[r2SCAN+rVV10] InGaZnO4 (amorphous, initially bare) after HCl adsorption to a surface coverage of 1.7 per square nanometer, in-plane supercell area: 1.16 nm2 (remark: a rebuilt layer, which a real surface needn't reach; from a provisional projection; one patch of a glass that a learned potential made): mean ICOHP of the intact back bonds to O before the modification (surface Ga bonded to 1 Cl of the added atoms) = -5.54 eV, mean ICOHP of the intact back bonds to O after the modification (surface Ga bonded to 1 Cl of the added atoms) = -5.92 eV
[DFT-HSE06] α-quartz SiO2 (space group P3221), Ge on Si's site, charge -1, spin 1/2, about C1 symmetry, nucleus: O with 1 Si at 1.58 Å and 1 Ge at 1.81 Å, 1.81 Å from the atom with the most spin (remark: a lower, rearranged state exists): principal ¹⁷O hyperfine value (smallest in size) = -56.1 MHz, principal ¹⁷O hyperfine value (middle in size) = -56.1 MHz, principal ¹⁷O hyperfine value (largest in size) = -66.0 MHz, core-polarization part of the isotropic ¹⁷O hyperfine coupling = 1.16 MHz